DFT results

We ran DFT (r2SCAN) on La2Ni5B4 in C2/m and found that its shear elastic modulus is 69 GPa and its elastic modulus is 179 GPa. When Mg2Ag in Pnma is calculated with DFT (PBE), the shear elastic modulus is 20 GPa and the elastic modulus is 54 GPa. When the lanthanum gold sulfide LaAuS2 in P21/c is calculated with DFT (r2SCAN), the shear elastic modulus is 9 GPa and the elastic modulus is 25 GPa. When the lithium nickel tin oxide Li2NiSnO4 in P2/m is calculated with r²SCAN+U, the shear elastic modulus is 66 GPa and the elastic modulus is 167 GPa.